Calculations on a neutral Cl vacancy in a sheet of Pb2CaO2Cl2 (cell size N_atoms = 35) with GGA-PBEsol (remark: doubtful) yield a vacuum work function of 3.23 eV.
With r2SCAN+rVV10, we obtain for NiHfGe2(100) (No. 31) (film 5.8 angstroms in thickness) (remark: doubtful: it includes the strain energy of another functional's geometry) a surface energy of 1.59 J m-2.